ωB97M-V//ωB97X-D3(BJ) run on the gas-phase dissociation C2N2⁺ → NCC + N⁺, parent molecule: cyanogen (remark: not checked against measurements) finished: ΔE_diss(0 K) = 10.04 eV